Simulation summary

r2SCAN predicts that Ni3P (P42/n) has a nickel 3d occupation number per atom of 8.9, a DOS-weighted average of E − E_F over occupied Ni 3d states of -2.17 eV, a phosphorus 3p occupation number per atom of 3.8 and a DOS-weighted average of E − E_F over occupied P 3p states of -6.14 eV. r2SCAN gives Zr3MnRu2 (P4/mmm) a zirconium 4d occupation number per atom of 3.0, a DOS-weighted average of E − E_F over occupied Zr 4d states of -2.56 eV, a manganese 3d occupation number per atom of 5.7, a DOS-weighted average of E − E_F over occupied Mn 3d states of -2.39 eV, a ruthenium 4d occupation number per atom of 7.4 and a DOS-weighted average of E − E_F over occupied Ru 4d states of -2.74 eV. r2SCAN predicts that RhPd7Pt4 (P-3m1) has a rhodium 4d occupation number per atom of 8.1, a DOS-weighted average of E − E_F over occupied Rh 4d states of -2.67 eV, a palladium 4d occupation number per atom of 9.2, a DOS-weighted average of E − E_F over occupied Pd 4d states of -2.71 eV, a platinum 5d occupation number per atom of 8.9 and a DOS-weighted average of E − E_F over occupied Pt 5d states of -3.25 eV. r2SCAN predicts that ScMg2In (Amm2) has a scandium 3d occupation number per atom of 2.1, a DOS-weighted average of E − E_F over occupied Sc 3d states of -1.26 eV, an indium 5s occupation number per atom of 1.4, a DOS-weighted average of E − E_F over occupied In 5s states of -5.84 eV, an indium 5p occupation number per atom of 3.1 and a DOS-weighted average of E − E_F over occupied In 5p states of -2.54 eV. r2SCAN gives Ca2Pd2Ag (Immm) a palladium 4d occupation number per atom of 9.6, a DOS-weighted average of E − E_F over occupied Pd 4d states of -2.77 eV, a silver 4d occupation number per atom of 9.9 and a DOS-weighted average of E − E_F over occupied Ag 4d states of -4.92 eV. r2SCAN predicts that LaAgGa (Imm2) has a lanthanum 5d occupation number per atom of 2.1, a DOS-weighted average of E − E_F over occupied La 5d states of -2.30 eV, a lanthanum 4f occupation number per atom of 0.2, a DOS-weighted average of E − E_F over occupied La 4f states of -1.56 eV, a silver 4d occupation number per atom of 9.7 and a DOS-weighted average of E − E_F over occupied Ag 4d states of -5.28 eV. r²SCAN+rVV10 predicts that TlBiP2Se6 (P21/c) has a thallium 6s occupation number per atom of 1.9, a band center ε_6s − E_VBM of occupied Tl states of -3.98 eV, a thallium 6p occupation number per atom of 1.0, a bismuth 6s occupation number per atom of 2.0, a band center ε_6s − E_VBM of occupied Bi states of -10.45 eV and a bismuth 6p occupation number per atom of 2.3. r2SCAN gives Sr2Mg2Zn3 (C2/m) a zinc 3d occupation number per atom of 10 and a DOS-weighted average of E − E_F over occupied Zn 3d states of -7.33 eV. r2SCAN predicts that Sr6Sn2N (P-3m1) has a tin 5s occupation number per atom of 1.7, a band center ε_5s − E_VBM of occupied Sn states of -6.44 eV, a tin 5p occupation number per atom of 4.4, a band center ε_5p − E_VBM of occupied Sn states of -1.01 eV, a nitrogen 2p occupation number per atom of 4.9 and a band center ε_2p − E_VBM of occupied N states of -2.09 eV. r2SCAN predicts that Hf3PdZn2 (P4mm) has a hafnium 5d occupation number per atom of 3.2, a DOS-weighted average of E − E_F over occupied Hf 5d states of -1.97 eV, a palladium 4d occupation number per atom of 9.3, a DOS-weighted average of E − E_F over occupied Pd 4d states of -3.84 eV, a zinc 3d occupation number per atom of 9.9 and a DOS-weighted average of E − E_F over occupied Zn 3d states of -7.47 eV. r²SCAN+U gives K3FeTe2O9 (P-3m1) a potassium 3p occupation number per atom of 6.0, a DOS-weighted average of E − E_F over occupied K 3p states of -10.90 eV, an iron 3d occupation number per atom of 5.6, a DOS-weighted average of E − E_F over occupied Fe 3d states of -6.03 eV, a tellurium 5s occupation number per atom of 0.7 and a DOS-weighted average of E − E_F over occupied Te 5s states of -10.07 eV. r2SCAN gives ZrRuRhAl (F-43m) a zirconium 4d occupation number per atom of 2.9, a DOS-weighted average of E − E_F over occupied Zr 4d states of -3.24 eV, a ruthenium 4d occupation number per atom of 7.5, a DOS-weighted average of E − E_F over occupied Ru 4d states of -2.52 eV, a rhodium 4d occupation number per atom of 8.3 and a DOS-weighted average of E − E_F over occupied Rh 4d states of -3.33 eV. r²SCAN+U predicts that α-CrPO4-type SrCo2Fe(PO4)3 has an oxygen 2p occupation number per atom of 5.1 and a band center ε_2p − E_VBM of occupied O states of -3.85 eV. r²SCAN+rVV10 predicts that C2H18N8O8P2 (P-1) has an oxygen 2p occupation number per atom of 5.0, a band center ε_2p − E_VBM of occupied O states of -3.42 eV, a nitrogen 2p occupation number per atom of 4.0 and a band center ε_2p − E_VBM of occupied N states of -4.85 eV. r²SCAN+U predicts that Li4MnRhO6 (C2) has a manganese 3d occupation number per atom of 4.8, a band center ε_3d − E_VBM of occupied Mn states of -4.57 eV, a rhodium 4d occupation number per atom of 7.0, a band center ε_4d − E_VBM of occupied Rh states of -3.44 eV, an oxygen 2p occupation number per atom of 5.1 and a band center ε_2p − E_VBM of occupied O states of -3.48 eV. r²SCAN+rVV10 predicts that Ba5Bi2OS (P4/mmm) has an oxygen 2p occupation number per atom of 5.3, a band center ε_2p − E_VBM of occupied O states of -2.95 eV, a sulfur 3p occupation number per atom of 5.4 and a band center ε_3p − E_VBM of occupied S states of -2.49 eV. r²SCAN+U gives NaCe(CO3)2 (Pmc21) a cerium 5d occupation number per atom of 1.1, a band center ε_5d − E_VBM of occupied Ce states of -5.56 eV, a cerium 4f occupation number per atom of 1.2, a band center ε_4f − E_VBM of occupied Ce states of -0.21 eV, a carbon 2p occupation number per atom of 1.4 and a band center ε_2p − E_VBM of occupied C states of -7.78 eV. r2SCAN predicts that Y6Co2Bi (Immm) has an yttrium 4d occupation number per atom of 2.1, a DOS-weighted average of E − E_F over occupied Y 4d states of -1.52 eV, a cobalt 3d occupation number per atom of 7.9, a DOS-weighted average of E − E_F over occupied Co 3d states of -1.82 eV, a bismuth 6s occupation number per atom of 1.6 and a DOS-weighted average of E − E_F over occupied Bi 6s states of -11.56 eV. r2SCAN gives Hf9Re4Si (P63/mmc) a hafnium 5d occupation number per atom of 3.0, a DOS-weighted average of E − E_F over occupied Hf 5d states of -2.11 eV, a rhenium 5d occupation number per atom of 5.9, a DOS-weighted average of E − E_F over occupied Re 5d states of -2.84 eV, a silicon 3p occupation number per atom of 3.2 and a DOS-weighted average of E − E_F over occupied Si 3p states of -3.26 eV. r²SCAN+rVV10 gives Tl2BrF3 (C2/m) a fluorine 2p occupation number per atom of 5.6 and a band center ε_2p − E_VBM of occupied F states of -2.94 eV. r²SCAN+U predicts that Cs2Mn(SO4)2·6H2O (P21/c) has a sulfur 3p occupation number per atom of 1.2, a band center ε_3p − E_VBM of occupied S states of -6.84 eV, an oxygen 2p occupation number per atom of 5.0 and a band center ε_2p − E_VBM of occupied O states of -4.24 eV. r2SCAN predicts that Mg2In3Sn4 (C2/m) has a tin 5p occupation number per atom of 2.9 and a DOS-weighted average of E − E_F over occupied Sn 5p states of -2.66 eV. r2SCAN predicts that Sr3Ru2Ge7 (Cmmm) has a ruthenium 4d occupation number per atom of 7.6, a DOS-weighted average of E − E_F over occupied Ru 4d states of -2.39 eV, a germanium 4s occupation number per atom of 1.6, a DOS-weighted average of E − E_F over occupied Ge 4s states of -8.32 eV, a germanium 4p occupation number per atom of 2.8 and a DOS-weighted average of E − E_F over occupied Ge 4p states of -2.56 eV. r2SCAN gives CoRu3 (P63/mmc) a cobalt 3d occupation number per atom of 7.7, a DOS-weighted average of E − E_F over occupied Co 3d states of -2.48 eV, a ruthenium 4d occupation number per atom of 7.2 and a DOS-weighted average of E − E_F over occupied Ru 4d states of -3.40 eV.